Compound & Space group & Case & experiment & Method & Remark & Result \\
\hline
AuCu$_{2}$GaS$_{4}$ & P1, no. 1 & - & - & PET-OMAD-S (machine-learned potential) & - & isotropic shear modulus μ (Hill approximation) 17.85 GPa; polycrystalline Young's modulus (Hill) 50.10 GPa; frequency of the highest optical mode at Γ in the computed cell 337.5 cm-1; E − E(I$\bar{4}$2m ordering) 0.359 meV per atom; VRH Poisson's ratio 0.404; longitudinal acoustic velocity (polycrystalline average) 4.358 km/s \\
chalcopyrite CdGeP$_{2}$ & I$\bar{4}$2d, no. 122 & - & - & DFT (PBEsol) & - & isotropic shear modulus μ (Hill approximation) 37.30 GPa; polycrystalline Young's modulus (Hill) 95.93 GPa; C$_{11}$ 110.8 GPa; C$_{12}$ 56.95 GPa; C$_{13}$ 59.07 GPa \\
LuSbO$_{4}$ & I4$_{1}$/amd, no. 141 & - & - & DFT (r2SCAN) & - & isotropic shear modulus μ (Hill approximation) 51.14 GPa; polycrystalline Young's modulus (Hill) 137.1 GPa; C$_{11}$ 240.3 GPa; C$_{12}$ 63.02 GPa; C$_{13}$ 98.98 GPa; C$_{33}$ 310.0 GPa \\
Pb5CdSe3Te3 & P3m1 & - & - & GFN1-xTB (tight binding) & - & isotropic shear modulus μ (Hill approximation) 24.72 GPa; polycrystalline Young's modulus (Hill) 66.77 GPa; C$_{11}$ 106.9 GPa; C$_{12}$ 52.04 GPa; C$_{13}$ 64.24 GPa; C$_{33}$ 94.48 GPa \\
pyrite-type SiO$_{2}$ & - & - & SiO2 (amorphous): Young's modulus = 72.4 GPa (fiber); SiO2 (amorphous, fused quartz): shear modulus = 31 GPa (293 K) & vdW-DF3-opt1 & - & isotropic shear modulus μ (Hill approximation) 226.1 GPa; polycrystalline Young's modulus (Hill) 550.5 GPa; C$_{11}$ 649.0 GPa; C$_{12}$ 162.7 GPa; C$_{44}$ 215.4 GPa \\
Tl2CdSiS4 & I-42m & - & - & MACE-MPA-0 (machine-learned potential) & - & isotropic shear modulus μ (Hill approximation) 9.96 GPa; polycrystalline Young's modulus (Hill) 26.57 GPa; C$_{11}$ 41.10 GPa; C$_{12}$ 16.38 GPa; C$_{13}$ 12.77 GPa; C$_{33}$ 82.17 GPa \\
AsSeF & P2$_{1}$, no. 4 & - & - & SevenNet-0+D3(BJ) (machine-learned potential) & - & isotropic shear modulus μ (Hill approximation) 5.00 GPa; polycrystalline Young's modulus (Hill) 12.91 GPa; VRH Poisson's ratio 0.290 \\
Sn$_{7}$SSe$_{4}$Te$_{2}$ & R$\bar{3}$m, no. 166 & - & - & MACE-MPA-0 (machine-learned potential) & - & isotropic shear modulus μ (Hill approximation) 20.31 GPa; polycrystalline Young's modulus (Hill) 53.01 GPa; C$_{11}$ 71.47 GPa; C$_{12}$ 28.20 GPa; C$_{13}$ 37.43 GPa; C$_{33}$ 59.29 GPa \\
BiTaO$_{4}$ & P2/c, no. 13 & - & - & SevenNet-l3i5+D3(BJ) (machine-learned potential) & - & isotropic shear modulus μ (Hill approximation) 54.06 GPa; polycrystalline Young's modulus (Hill) 139.2 GPa; VRH Poisson's ratio 0.287; longitudinal acoustic velocity (polycrystalline average) 4.405 km/s; polycrystalline transverse sound velocity 2.406 km/s; Debye temperature from elastic constants 335.9 K \\
NbPd$_{7}$ & Fm$\bar{3}$m, no. 225 & under 3 GPa pressure & - & GFN1-xTB (tight binding) & - & isotropic shear modulus μ (Hill approximation) 43.22 GPa; polycrystalline Young's modulus (Hill) 118.7 GPa; C$_{11}$ 191.9 GPa; C$_{12}$ 138.3 GPa; C$_{44}$ 59.57 GPa; VRH Poisson's ratio 0.373 \\
MgScAlHfO$_{6}$ & R3, no. 146 & cell parameters taken from MgAlGaHfO$_{6}$ & - & DFT (r2SCAN) & - & isotropic shear modulus μ (Hill approximation) 107.3 GPa; polycrystalline Young's modulus (Hill) 280.8 GPa; C$_{11}$ 425.8 GPa; C$_{12}$ 203.0 GPa; C$_{13}$ 162.8 GPa \\
LaCdIn5 & P4/mmm & - & - & optB88-vdW & - & isotropic shear modulus μ (Hill approximation) 13.19 GPa; polycrystalline Young's modulus (Hill) 35.82 GPa; C$_{11}$ 58.46 GPa; C$_{12}$ 30.16 GPa; C$_{13}$ 34.52 GPa; C$_{44}$ 13.07 GPa \\
BaMg$_{2}$P$_{2}$O$_{8}$ & P$\bar{3}$, no. 147 & - & - & SevenNet-0 (machine-learned potential) & - & isotropic shear modulus μ (Hill approximation) 24.18 GPa; polycrystalline Young's modulus (Hill) 64.55 GPa; C$_{11}$ 104.2 GPa; C$_{12}$ 50.35 GPa; C$_{13}$ 45.95 GPa; C$_{33}$ 94.32 GPa \\
Sn$_{2}$TiO$_{4}$ & P4$_{2}$/mbc, no. 135 & - & - & hybrid DFT (HSE06) & doubtful: the cell is unstable against strain in DFT & isotropic shear modulus μ (Hill approximation) 19.69 GPa; polycrystalline Young's modulus (Hill) 54.22 GPa; C$_{11}$ 85.62 GPa; C$_{12}$ 82.09 GPa; C$_{13}$ 35.62 GPa; C$_{33}$ 190.7 GPa \\
CoMn$_{3}$ & P4/nmm, no. 129 & - & - & PET-OMat-S (machine-learned potential) & - & isotropic shear modulus μ (Hill approximation) 101.1 GPa; polycrystalline Young's modulus (Hill) 239.9 GPa; C$_{11}$ 312.5 GPa; C$_{12}$ -20.19 GPa; C$_{13}$ 91.60 GPa; C$_{33}$ 195.9 GPa \\
Au$_{7}$Ni$_{3}$ & C2/m, no. 12 & - & - & MACE-MPA-0 (machine-learned potential) & - & isotropic shear modulus μ (Hill approximation) 34.27 GPa; polycrystalline Young's modulus (Hill) 95.13 GPa; VRH Poisson's ratio 0.388; longitudinal acoustic velocity (polycrystalline average) 3.402 km/s; polycrystalline transverse sound velocity 1.456 km/s; Debye temperature from elastic constants 194.6 K \\
Ba$_{3}$Mg$_{2}$Cu$_{2}$Bi$_{4}$ & P$\bar{3}$m1, no. 164 & - & - & DFT (PBEsol) & - & isotropic shear modulus μ (Hill approximation) 24.75 GPa; polycrystalline Young's modulus (Hill) 61.44 GPa; C$_{11}$ 77.33 GPa; C$_{12}$ 26.76 GPa; C$_{13}$ 23.32 GPa; C$_{33}$ 58.28 GPa \\
AlCu$_{5}$ & P2/m, no. 10 & - & - & MACE-MPA-0 (machine-learned potential) & - & isotropic shear modulus μ (Hill approximation) 42.96 GPa; polycrystalline Young's modulus (Hill) 115.9 GPa; VRH Poisson's ratio 0.349; longitudinal acoustic velocity (polycrystalline average) 4.906 km/s; polycrystalline transverse sound velocity 2.361 km/s; Debye temperature from elastic constants 341.6 K \\
Ba$_{2}$CoAuN & P4/mmm, no. 123 & - & - & PET-OMat-S (machine-learned potential) & - & isotropic shear modulus μ (Hill approximation) 26.99 GPa; polycrystalline Young's modulus (Hill) 70.68 GPa; C$_{11}$ 103.3 GPa; C$_{12}$ 30.59 GPa; C$_{13}$ 23.93 GPa; C$_{33}$ 217.0 GPa \\
BaSrPb2S4 & P2/m & - & - & DFT (PBEsol) & - & isotropic shear modulus μ (Hill approximation) 29.13 GPa; polycrystalline Young's modulus (Hill) 74.19 GPa; VRH Poisson's ratio 0.274; longitudinal acoustic velocity (polycrystalline average) 4.019 km/s; polycrystalline transverse sound velocity 2.244 km/s \\
Ir$_{4}$Ni$_{3}$Ag & P$\bar{4}$m2, no. 115 & - & - & MACE-MPA-0 (machine-learned potential) & - & isotropic shear modulus μ (Hill approximation) 102.6 GPa; polycrystalline Young's modulus (Hill) 269.9 GPa; C$_{11}$ 352.5 GPa; C$_{12}$ 204.3 GPa; C$_{13}$ 186.4 GPa; C$_{33}$ 332.6 GPa \\
Ba$_{4}$SbAsBr$_{2}$ & I$\bar{4}$m2, no. 119 & cell parameters taken from Sr$_{4}$SbAsBr$_{2}$ & - & DFT (PBEsol) & - & isotropic shear modulus μ (Hill approximation) 19.18 GPa; polycrystalline Young's modulus (Hill) 51.03 GPa; C$_{11}$ 146.6 GPa; C$_{12}$ 14.53 GPa; C$_{13}$ 11.89 GPa; C$_{33}$ 92.28 GPa \\
TiNiGe & P$\bar{6}$m2, no. 187 & cell parameters taken from TiIrGe & - & PET-OMat-S (machine-learned potential) & - & isotropic shear modulus μ (Hill approximation) 56.74 GPa; polycrystalline Young's modulus (Hill) 142.7 GPa; C$_{11}$ 188.6 GPa; C$_{12}$ 64.83 GPa; C$_{13}$ 54.42 GPa; C$_{33}$ 160.6 GPa \\
CSe$_{2}$ & Pa$\bar{3}$, no. 205 & - & - & rev-vdW-DF2 & - & isotropic shear modulus μ (Hill approximation) 18.91 GPa; polycrystalline Young's modulus (Hill) 50.79 GPa; total-energy difference E − E_R$\bar{3}$c 745.6 meV per atom; VRH Poisson's ratio 0.343; longitudinal acoustic velocity (polycrystalline average) 3.781 km/s; polycrystalline transverse sound velocity 1.849 km/s \\
ReCoIn & I4mm, no. 107 & - & - & MACE-MPA-0 (machine-learned potential) & - & isotropic shear modulus μ (Hill approximation) 65.67 GPa; polycrystalline Young's modulus (Hill) 173.1 GPa; C$_{11}$ 263.4 GPa; C$_{12}$ 107.3 GPa; C$_{13}$ 119.3 GPa; C$_{33}$ 211.6 GPa \\
PbSi$_{5}$Ge$_{6}$ & P3m1, no. 156 & - & - & PET-OMat-S (machine-learned potential) & - & isotropic shear modulus μ (Hill approximation) 36.50 GPa; polycrystalline Young's modulus (Hill) 91.56 GPa; C$_{11}$ 113.7 GPa; C$_{12}$ 36.21 GPa; C$_{13}$ 34.40 GPa; C$_{33}$ 121.3 GPa \\
FeZn7 & Fm-3m & - & - & MACE-MPA-0 (machine-learned potential) & - & isotropic shear modulus μ (Hill approximation) 33.35 GPa; polycrystalline Young's modulus (Hill) 88.90 GPa; C$_{11}$ 119.0 GPa; C$_{12}$ 73.54 GPa; C$_{44}$ 43.13 GPa; VRH Poisson's ratio 0.333 \\
Cs$_{2}$TiClBr$_{5}$ & I4mm, no. 107 & cell parameters taken from Cs$_{2}$HfClBr$_{5}$ & - & DFT (r2SCAN) & - & isotropic shear modulus μ (Hill approximation) 5.32 GPa; polycrystalline Young's modulus (Hill) 13.31 GPa; C$_{11}$ 16.18 GPa; C$_{12}$ 3.76 GPa; C$_{13}$ 6.46 GPa \\
Ru$_{2}$Co$_{2}$Ag & I4mm, no. 107 & - & - & DFT (r2SCAN) & doubtful: the run may have ended in a false, metastable or unconverged electronic or spin state & isotropic shear modulus μ (Hill approximation) 58.55 GPa; polycrystalline Young's modulus (Hill) 144.9 GPa; C$_{11}$ 180.3 GPa; C$_{12}$ -3.53 GPa; C$_{13}$ 124.9 GPa \\
Hf$_{3}$Nb$_{2}$Pt & Cmmm, no. 65 & - & - & SevenNet-l3i5 (machine-learned potential) & - & isotropic shear modulus μ (Hill approximation) 14.92 GPa; polycrystalline Young's modulus (Hill) 43.29 GPa; VRH Poisson's ratio 0.450; longitudinal acoustic velocity (polycrystalline average) 3.563 km/s; polycrystalline transverse sound velocity 1.071 km/s; Debye temperature from elastic constants 135.0 K \\
Sc$_{8}$Ge$_{2}$N$_{2}$Se$_{3}$S & C2/m, no. 12 & - & - & PET-OMAD-S (machine-learned potential) & - & isotropic shear modulus μ (Hill approximation) 67.20 GPa; polycrystalline Young's modulus (Hill) 164.8 GPa; VRH Poisson's ratio 0.226; longitudinal acoustic velocity (polycrystalline average) 6.288 km/s; polycrystalline transverse sound velocity 3.741 km/s; Debye temperature from elastic constants 476.5 K \\
Na$_{2}$SnI$_{4}$ & Cmmm, no. 65 & - & - & DFT (PBEsol) & - & isotropic shear modulus μ (Hill approximation) 6.63 GPa; polycrystalline Young's modulus (Hill) 16.65 GPa; VRH Poisson's ratio 0.256; longitudinal acoustic velocity (polycrystalline average) 2.171 km/s; polycrystalline transverse sound velocity 1.243 km/s \\